Formula	Symmetry	Case	Functional	Remark	Result
orthorhombic VPdAu	Pmmm, no. 47	ε = +2% along [001], all other strain components zero	OFR2	-	D(E) averaged from about 0.2 eV below to about 0.2 eV above E_F 0.766 states/eV per atom
tetragonal Ti2Mo2N3	I4/mmm, no. 139	-	AM05	-	D(E) averaged from about 0.2 eV below to about 0.2 eV above E_F 0.391 states/eV per atom
monoclinic Ni4AuIn	C2/m, no. 12	-	r2SCAN-L	-	D(E) averaged from about 0.2 eV below to about 0.2 eV above E_F 1.252 states/eV per atom
Bi4Sb3Se	Pm	-	PBEsol	-	D(E) averaged from about 0.2 eV below to about 0.2 eV above E_F 0.499 states/eV per atom; Hill-averaged shear modulus G_H 13.86 GPa; E_VRH 37.48 GPa; Poisson's ratio from the Hill-averaged bulk and shear moduli 0.352; polycrystalline longitudinal sound velocity 2.638 km/s; isotropic aggregate V_S 1.261 km/s
CrB-type niobium monoboride	Cmcm, no. 63	+2.25% equibiaxial strain in (001), other strain components zero	PBEsol	-	D(E) averaged from about 0.2 eV below to about 0.2 eV above E_F 0.261 states/eV per atom; mean Fermi speed 5.611 10⁵ m/s; total energy per atom referenced to zero strain 22.02 meV atom⁻¹; ⟨σ_∥⟩ (tension positive) 13.44 GPa
B1-molybdenum mononitride	-	-	HSE06	-	D(E) averaged from about 0.2 eV below to about 0.2 eV above E_F 0.675 states/eV per atom; mean Fermi speed 7.688 10⁵ m/s
orthorhombic iridium monosilicide	Pmmn, no. 59	in the unit cell of NiSi	PBEsol	-	D(E) averaged from about 0.2 eV below to about 0.2 eV above E_F 0.721 states/eV per atom; mean Fermi speed 3.582 10⁵ m/s
orthorhombic ZrCoNiCu	Pmmm, no. 47	-	HSEsol	-	D(E) averaged from about 0.2 eV below to about 0.2 eV above E_F 0.144 states/eV per atom; Hill-averaged shear modulus G_H 86.82 GPa; E_VRH 226.1 GPa; Poisson's ratio from the Hill-averaged bulk and shear moduli 0.302; polycrystalline longitudinal sound velocity 5.839 km/s; isotropic aggregate V_S 3.111 km/s
hexagonal TiFeAs	P-62m, no. 189	-	r2SCAN	doubtful: a missing or small moment may come from starting with too little spin, or none	D(E) averaged from about 0.2 eV below to about 0.2 eV above E_F 0.743 states/eV per atom
tetragonal MnIr2Al3	P4/mmm, no. 123	-3.6% equibiaxial strain in (110), other strain components zero	r2SCAN	-	D(E) averaged from about 0.2 eV below to about 0.2 eV above E_F 0.299 states/eV per atom; spin polarization near the Fermi level 16.45 %; max. atomic spin moment m_s 2.491 μB
orthorhombic LaNi4Si	Cmmm, no. 65	-	BLYP	-	D(E) averaged from about 0.2 eV below to about 0.2 eV above E_F 0.605 states/eV per atom
cubic ScNbCo4	F-43m, no. 216	-	r2SCAN+rVV10	-	D(E) averaged from about 0.2 eV below to about 0.2 eV above E_F 1.240 states/eV per atom
orthorhombic nickel monosilicide	Pmmn, no. 59	+3.6% shear, axes [010] and [100]	optB86b-vdW	-	D(E) averaged from about 0.2 eV below to about 0.2 eV above E_F 0.295 states/eV per atom; mean Fermi speed 5.750 10⁵ m/s; total energy per atom referenced to zero strain 5.667 meV atom⁻¹; σ_shear 4.331 GPa
tetragonal NiIn5	P4/mmm, no. 123	-	r2SCAN	-	D(E) averaged from about 0.2 eV below to about 0.2 eV above E_F 0.525 states/eV per atom; ΔE (vs. Pmma phase) 71.57 meV atom⁻¹
ZrCoGe2	P4/nmm	-	r2SCAN	-	D(E) averaged from about 0.2 eV below to about 0.2 eV above E_F 0.458 states/eV per atom
Nb4Ni3	P6/mmm	on the lattice of Nb4Au3	LDA	-	D(E) averaged from about 0.2 eV below to about 0.2 eV above E_F 1.292 states/eV per atom
orthorhombic Ir2PtAl3	Cmmm, no. 65	-	HSE06	doubtful: the average over energy may be far from the value at the Fermi level itself, and can even change the other way	D(E) averaged from about 0.2 eV below to about 0.2 eV above E_F 0.177 states/eV per atom
monoclinic HfNi3Si4	Pm, no. 6	-	PBEsol	-	D(E) averaged from about 0.2 eV below to about 0.2 eV above E_F 0.388 states/eV per atom
monoclinic Ti3V2N4	C2/m, no. 12	at 12 GPa	PBEsol	-	D(E) averaged from about 0.2 eV below to about 0.2 eV above E_F 0.272 states/eV per atom
rhombohedral Ni2Cu5	R-3m, no. 166	-	optPBE-vdW	-	D(E) averaged from about 0.2 eV below to about 0.2 eV above E_F 0.785 states/eV per atom; spin polarization near the Fermi level -50.73 %; max. atomic spin moment m_s 0.444 μB
orthorhombic Zr7In	Cmmm, no. 65	at 3 GPa	PBEsol	-	D(E) averaged from about 0.2 eV below to about 0.2 eV above E_F 1.226 states/eV per atom
trigonal Ta2Cr3C2N3	P3m1, no. 156	-2.25% equibiaxial strain in (0001), other strain components zero	r2SCAN	-	D(E) averaged from about 0.2 eV below to about 0.2 eV above E_F 0.218 states/eV per atom; total energy per atom referenced to zero strain 25.82 meV atom⁻¹; ⟨σ_∥⟩ (tension positive) -20.30 GPa
MoSi	P213	-	HSEsol	-	D(E) averaged from about 0.2 eV below to about 0.2 eV above E_F 0.436 states/eV per atom
hexagonal TiMnAs	P-62m, no. 189	magnetic configuration: parallel	r2SCAN	-	D(E) averaged from about 0.2 eV below to about 0.2 eV above E_F 0.784 states/eV per atom; spin polarization near the Fermi level -47.56 %; max. atomic spin moment m_s 3.292 μB
rhombohedral In4NAs2Sb	R3m, no. 160	-	LDA	-	D(E) averaged from about 0.2 eV below to about 0.2 eV above E_F 0.112 states/eV per atom
monoclinic Zr4PSe5	C2/m, no. 12	(001) in-plane biaxial strain of +0.8%	r2SCAN+D3(BJ)-ATM+SOC	-	D(E) averaged from about 0.2 eV below to about 0.2 eV above E_F 0.332 states/eV per atom
1T-niobium(IV) selenide	P-3m1, no. 164	ε = +2.4% along [11-20], all other strain components zero	r2SCAN+D3(BJ)	-	D(E) averaged from about 0.2 eV below to about 0.2 eV above E_F 0.635 states/eV per atom; mean Fermi speed 4.323 10⁵ m/s; total energy per atom referenced to zero strain 5.191 meV atom⁻¹; longitudinal stress in uniaxial tension (+) or compression (−) 3.074 GPa
Li8Sn	I4/mmm	-	r2SCAN	-	D(E) averaged from about 0.2 eV below to about 0.2 eV above E_F 0.331 states/eV per atom
AuCuPdSn	Ama2	-	vdW-DF-cx	-	D(E) averaged from about 0.2 eV below to about 0.2 eV above E_F 0.376 states/eV per atom
orthorhombic Mo5Sn	Cmmm, no. 65	-	SOGGA	-	D(E) averaged from about 0.2 eV below to about 0.2 eV above E_F 0.898 states/eV per atom
tetragonal MnPt3Ni4	P4/mmm, no. 123	+1% equibiaxial strain in (001), other strain components zero	r2SCAN	not the ground state	D(E) averaged from about 0.2 eV below to about 0.2 eV above E_F 0.793 states/eV per atom; spin polarization near the Fermi level -58.20 %; max. atomic spin moment m_s 3.821 μB; orbital moment of the most magnetic element 0.010 μB; total energy per atom referenced to zero strain 3.505 meV atom⁻¹; ⟨σ_∥⟩ (tension positive) 4.394 GPa
trigonal CoRhAs2	P-3m1, no. 164	-	PBEsol	-	D(E) averaged from about 0.2 eV below to about 0.2 eV above E_F 0.621 states/eV per atom; mean Fermi speed 5.139 10⁵ m/s; Hill-averaged shear modulus G_H 71.91 GPa; E_VRH 190.8 GPa; ΔE (vs. P21/m phase) 59.10 meV atom⁻¹; Poisson's ratio from the Hill-averaged bulk and shear moduli 0.327